Compound; Space group; Case; Theory; Remark; Transverse orbital magnetoresistance ratio averaged over three axes for field times mean free path of 100 T nm [%]; Transverse orbital magnetoresistance ratio averaged over three axes for field times mean free path of 1000 T nm [%]; Three-axis-averaged longitudinal orbital magnetoresistance at Bλ = 100 T·nm [%]; Three-axis-averaged longitudinal orbital magnetoresistance at Bλ = 1000 T·nm [%]
eta-TiNi₃; -; r2SCAN-relaxed structure; LAK + Boltzmann transport with a constant mean free path; not checked against measurements; 0.92; 51; 0.12; 2.9
hexagonal Nb₃AsTe₃; #176; r2SCAN-relaxed structure; LAK + Boltzmann transport with a constant mean free path; not checked against measurements; 4.0; 110; 1.9; 37